Computed values

CdY2PbO6 (R3) | SevenNet-l3i5 (machine-learned potential) | formation energy -2.22 eV per atom
Li₂TlGaTe₄ (I4̄), ε_[001] = -2%, uniaxial | DFT-PBEsol (remark: doubtful) | mean electronic relative permittivity 8.845 | long-wavelength refractive index (mean over directions) 2.974
Nb₅MoC₃N₃ (P3m1) | DFT-PBEsol | density of states within about 0.4 eV of the Fermi level 0.377 states/eV per atom | shear modulus (Hill average) 182.6 GPa | Young's modulus (Hill average) 463.0 GPa | elastic constant C11 596.3 GPa | elastic constant C12 206.2 GPa | elastic constant C13 184.5 GPa
ZrTiCu (P4/nmm) | DFT-PBEsol | formation energy -0.13 eV per atom